Compound & Symmetry & Theory & Shear modulus [GPa] & Young's modulus [GPa] & experiment \\
\hline
K3Nb8O21 & P63/mcm & DFT-r2SCAN & 58 & 149 & - \\
tetragonal BeSnSb2 & I-42d, No. 122 & r2SCAN+rVV10 & 35 & 86 & - \\
Gd2S3-type Y2O3 & Pnma & DFT-r2SCAN & 74 & 193 & Y2O3 (Ia-3): shear modulus 65 GPa; Y2O3 (cubic, Ia-3): Young's modulus 165 GPa (ceramic) \\
orthorhombic Ta2NbO7F & Cmmm, No. 65 & DFT-r2SCAN & 124 & 320 & - \\
hexagonal Nb3Te4 & P63/m, No. 176 & r2SCAN+rVV10 & 41 & 102 & - \\
monoclinic Pb3TiO5 & P21, No. 4 & DFT-r2SCAN & 22 & 52 & - \\
cubic Sc4Sb3Te & Pm-3m, No. 221 & r2SCAN+rVV10 & 45 & 111 & - \\
rhombohedral MnZr4(PO4)6 & R-3, No. 148 & DFT-r2SCAN & 45 & 118 & - \\
trigonal RhAuBi2 & P-3m1, No. 164 & DFT-r2SCAN & 24 & 66 & - \\
tetragonal AgCu2SbS4 & I-42m, No. 121 & DFT-r2SCAN & 22 & 59 & - \\
orthorhombic Zr2ZnIn3 & Cmmm, No. 65 & r2SCAN+rVV10 & 59 & 147 & - \\
tetragonal Co8Ge & I4/mmm, No. 139 & DFT-PBEsol & 103 & 269 & - \\
Lu2UO6 & Immm & DFT-r2SCAN & 79 & 210 & - \\
orthorhombic SrSn3Se4 & Cmmm, No. 65 & DFT-r2SCAN & 28 & 71 & - \\
hexagonal ZrFe3 & P63/mmc, No. 194 & DFT-r2SCAN & 84 & 211 & - \\
tetragonal CuAlGeS4 & I-4, No. 82 & r2SCAN+D4 & 31 & 79 & - \\
tetragonal Mg2Ag6Sb & P42/mnm, No. 136 & DFT-r2SCAN & 28 & 76 & - \\
orthorhombic SrGeSe2 & Pmc21, No. 26 & DFT-r2SCAN & 25 & 63 & - \\
cubic Ca3Pt4Cd8 & Fm-3m, No. 225 & DFT-PBEsol & 29 & 77 & - \\
triclinic Ba5W2N7 & P-1, No. 2 & DFT-r2SCAN & 26 & 68 & - \\
rhombohedral Li2SrZn2Si2 & R-3m, No. 166 & DFT-PBEsol & 42 & 98 & - \\
monoclinic La2O2(SO4) & C2/c, No. 15 & DFT-r2SCAN & 41 & 110 & - \\
tetragonal Fe5Al4 & I4/mmm, No. 139 & DFT-r2SCAN & 61 & 159 & - \\
LiY2TlO & P4/mmm & DFT-r2SCAN & 60 & 144 & - \\
monoclinic Sr2Pb3O8 & C2/m, No. 12 & DFT-r2SCAN & 35 & 93 & - \\
Gd3Ga5O12 & Ia-3d & DFT-r2SCAN & 87 & 223 & shear modulus 88.25 GPa (garnet, single crystal, 298 K, Hill average of single-crystal constants, adiabatic, ultrasonic pulse), Young's modulus 225 GPa (garnet, single crystal, average from measured elastic constants, Brillouin scattering) \\
Ca4SbBr5 & C2/m & r2SCAN+rVV10 & 13 & 34 & - \\
orthorhombic Dy2Hg3Sn3 & Pmmm, No. 47 & DFT-r2SCAN & 21 & 57 & - \\
M-HoTaO4 & - & DFT-r2SCAN & 80 & 207 & - \\
orthorhombic Sc3Bi2Se & Immm, No. 71 & DFT-r2SCAN & 41 & 103 & - \\
Y3Ru & Pnma & DFT-PBEsol & 29 & 76 & - \\
monoclinic Th2C2As & C2/c, No. 15 & DFT-r2SCAN & 53 & 137 & - \\